Computed values

Within r²SCAN+U, the (110) surface of NiAl2O4 (P4122) (ending in Al over 2 O, from the bulk band edges) is found to have a CBM depth below vacuum of 1.71 eV.